First-principles data

Ru$_{2}$PtNi intermetallic in P4mm by PBEsol => lowest zone-center optical phonon frequency (negative if imaginary) 112.2 cm^-1, ρ$_{ab}$ (phonon-limited, 300 K) 11.15 micro-ohm cm, c-axis ρ$_{e}$-ph at 300 K 16.54 micro-ohm cm, electron-phonon coupling parameter 0.498, electron mean free path (EMFP) at 300 K 4.785 nm